Calculated properties

Task: estimate the r²SCAN molecular dynamics result for the recoil ejection of HfCl2 from the surface of rearranged form of bare monoclinic HfO2(001), then modified (O replaced by 2 Cl: 2.8 per nm²) (kick along the outward normal to the group HfCl2 as a whole with ligands that it shared with its neighbours, which has 3 Hf-O and 2 Cl-Hf bonds to the surface and whose Hf lies 2.27 Å below the highest atom, 1.06 nm² cell at 0 K, one trajectory after a recoil of 11.56 eV) (remark: may be off, as the trajectory didn't conserve energy well).
Answer: potential energy gain after 245.04 fs 8.12 eV and potential energy gain after 317.03 fs 8.13 eV

Q: What does r²SCAN molecular dynamics give for one impact of a neutral 25 eV Kr atom on Si(100)-(2×1), with one H on each dimer atom (incident along the normal, on a line that passes 1.92 Å from Si 1.2 Å below the top and 0.14 Å from Si 2.5 Å below the top, slab at 0 K, depths below the host's highest atom, negative above it) (remark: one trajectory, not a mean)?
A: The potential energy gain after 56.2 fs is 11.13 eV, the potential energy gain after 58.4 fs is 11.42 eV, the potential energy gain after 137.7 fs is 18.36 eV, the potential energy gain after 256.5 fs is 15.20 eV, the potential energy gain after 412.7 fs is 15.14 eV and the potential energy gain after 538.1 fs is 14.24 eV.